First-principles data

4H-polytype SiC(000-1) with a single H on each top C atom, after it has adsorbed 1.0 HCl per nm² (0.98 nm^2 surface supercell) was studied in HSE06//r²SCAN+rVV10 (remark: a rebuilt layer, which a real surface needn't reach; on the hexagonally stacked one of this polytype's two terraces; r2SCAN+rVV10 missed its lab check on level shifts), where its highest occupied state of the slab's upper half relative to the vacuum level equals -5.23 eV and its E_CBM − E_vac for the slab's top half equals -1.73 eV.